Calculated properties

Compound & Symmetry & System & Functional & Remark & Result & lab value \\
\hline
MgHgZn6S8 & P3m1 & - & PET-MAD-S 1.6 (machine-learned potential) & - & shear modulus (Hill average) 27.23 GPa; Young's modulus (Hill average) 72.25 GPa; elastic constant C11 106.8 GPa; elastic constant C12 52.20 GPa; elastic constant C13 43.75 GPa; elastic constant C33 132.4 GPa & - \\
BaAl4 & I4/mmm & [001] axis strained uniaxially by +1.5% & PET-OMat-S (machine-learned potential) & - & volume 23.9 Å³/atom & - \\
Au2Cu & P-3m1 & +0.75% biaxial strain in the (0001) plane & SevenNet-l3i5 (machine-learned potential) & - & energy relative to the unstrained cell 0.762 meV/atom; mean in-plane stress, positive in tension 1.006 GPa & - \\
RhCuAl4 & P4/mmm & at 6 GPa & MACE-MPA-0 (machine-learned potential) & - & volume 15.8 Å³/atom & - \\
CrMoN2 & Cm & - & SCAN & doubtful: the cells may differ in a second way, such as a distortion that only some of them made, so their differences needn't come from the stated change & density of states within about 0.4 eV of the Fermi level 0.482 states/eV per atom & - \\
GaBCO & - & nanosheet, lattice parameters set to AlBCO values & PBEsol & - & mean distance to the nearest neighbour 1.739 Å; height between the outermost atoms 2.981 Å; mean distance from the Ga site to its 4 nearest neighbours 1.889 Å & - \\
AgCuSn2 & Pnnm & - & RPBE & - & volume 22.4 Å³/atom & - \\
ZrTiN2 & P2/m & - & RPBE & doubtful: it includes the strain energy of another functional's geometry & energy of formation -1.51 eV/atom & - \\
cubic diamond (C) & - & -1% (001) biaxial strain & PBE & - & hole mass (harmonic mean over directions) 0.341 m_e; energy relative to the unstrained cell 4.313 meV/atom; mean in-plane stress, positive in tension -11.90 GPa & C (diamond, Fd-3m): hole mass = 1.1 m_e (single crystal, effective mass from Hall data, natural p-type, Hall measurements) \\
ordered Ge0.75Si0.25 & R-3m & +1.5% (0001) biaxial strain & PET-MAD-S 1.6 (machine-learned potential) & - & volume 22.7 Å³/atom & - \\
GeCl2 & P-3m1 & - & rVV10 & - & density 3.068 g/cm³; mean distance to the nearest neighbour 2.721 Å; lattice constant a 3.936 Å; lattice constant c 5.790 Å; mean distance from the Ge site to its 6 nearest neighbours 2.721 Å & - \\
ZrAgGe & I4/mmm & - & rSCAN & - & density of states within about 0.2 eV of the Fermi level 0.265 states/eV per atom & - \\